Simulation summary

Ta2Nb2GeSi (P4mm, tetragonal) | PBEsol (remark: doubtful: the cell is unstable against strain in DFT) | elastic constant C11 215.6 GPa | elastic constant C12 249.7 GPa | elastic constant C13 116.3 GPa | elastic constant C33 406.0 GPa | elastic constant C44 71.89 GPa
InGaNSb (R3m, rhombohedral) | r2SCAN | elastic constant C11 62.28 GPa | elastic constant C12 37.09 GPa | elastic constant C13 31.44 GPa | elastic constant C33 55.75 GPa | elastic constant C44 -2.24 GPa